First-principles data

At the r2SCAN meta-GGA level, Hf2PtSi4Ta (space group #25) shows a density of states N(E) averaged over approximately E_F ± 0.2 eV of 0.512 states/eV per atom.

According to DFT (PBEsol), α-PtTi (+4.5% uniaxial strain along [010]) has a density of states N(E) averaged over approximately E_F ± 0.2 eV of 1.219 states/eV per atom, a mean Fermi speed of 2.700 10⁵ m/s, a strain energy E_s of 26.85 meV atom⁻¹ and a σ_uniaxial (tensile > 0) of 11.20 GPa.

At the HSE06 hybrid DFT level, La2Ni4Al3Si (space group P-4m2) shows a density of states N(E) averaged over approximately E_F ± 0.2 eV of 0.550 states/eV per atom.

According to HSE06 hybrid DFT, Cd3PbS3Se (space group #123) has a density of states N(E) averaged over approximately E_F ± 0.2 eV of 0.080 states/eV per atom.